Computed values

the abstraction reaction Ni(TMEDA)Cl2 + O -> Ni(CH3N(CH3)CH2CHN(CH3)CH3)Cl2 + OH (gas phase) (tmeda: tetramethylethylenediamine) was studied in ωB97X-D3(BJ) (remark: spin-contaminated), where its Ni Hirshfeld charge (first product) equals 0.19 e.